Computed values

When a Ti4MnIr(1 0 1) slab (space group No. 123) (11.5 Å slab) is calculated with DFT (PBEsol), the net magnetic moment is 0.00 μB/atom.
When Ag2Ga2Se3Te (space group No. 5) is calculated with hybrid DFT (HSE06), the computed widest gap near the Fermi level is 1.343 eV and the computed gap between filled and empty levels is 1.343 eV.
When Ca2AgAuAs2 (space group No. 187) is calculated with hybrid DFT (HSE06), the computed band gap is 0.00 eV.
We ran r2SCAN+SOC on RuIr3 (space group Pm-3m) and found that its density of states within about 0.2 eV of the Fermi level is 0.921 states/eV per atom and its mean Fermi velocity is 6.463 10⁵ m/s.
We ran rev-vdW-DF2 on the neutral Sn_Zr defect (14-fold site) in Zr6Sn2O (space group No. 128) (36-atom simulation cell, with respect to the elemental phases) (remark: doubtful: it includes the strain energy of another functional's geometry) and found that its formation energy is 1.15 eV.
When CsMnAs (space group P4/nmm) is calculated with DFT (PBEsol) (remark: doubtful: this method may have relaxed the cell to another structure than the given one), the density of states within about 0.4 eV of the Fermi level is 0.483 states/eV per atom.
We ran hybrid DFT (HSE06) on the Ru_Al defect in double perovskite Sr2AlNbO6 (sublattice concentration 1/4) and found that its computed gap between filled and empty levels is 1.220 eV, its net spin moment of the cell is 1 μB and its largest spin moment on one atom is 0.808 μB.
When a LaAuZn2In(1 0 0) slab (space group No. 119) (8.7 Å slab) is calculated with TASK, the work function is 3.36 eV.
When ScAl3Te6 (space group No. 146) is calculated with DFT (PBEsol), the volume is 27.0 Å³/atom.
When the neutral Va_Mo defect (site 2 of 5) in WMo11 (space group No. 71) (W-rich limit, 24-atom supercell) is calculated with mBEEF (remark: doubtful: it includes the strain energy of another functional's geometry), the formation energy is 3.53 eV.
We ran DFT (r2SCAN) on HfTiMnRh (space group P4mm) and found that its formation energy is -0.55 eV/atom.
We ran r2SCAN+SOC on a BaGa4(1 0 0) slab (space group No. 139) (11.3 Å slab) and found that its surface energy is 0.76 J/m2.